First-principles data

wurtzite AlN (P63mc), B_i center, charge +1 / DFT (r2SCAN) / on-site IFC of B (softest axis) 6.2 eV/Å² / on-site force constant of B along the intermediate principal axis 6.2 eV/Å² / on-site spring constant k_max of boron in the direction of greatest stiffness 77.7 eV/Å²
wurtzite GaN (P63mc), B on N's site, charge +4, B relaxed off the site, like an interstitial beside a vacancy / hybrid DFT (HSE06) (remark: from a small supercell, whose images affect the defect strongly; the force constants are rough) / on-site IFC of B (softest axis) 16.5 eV/Å² / on-site force constant of B along the intermediate principal axis 34.4 eV/Å² / on-site spring constant k_max of boron in the direction of greatest stiffness 35.6 eV/Å²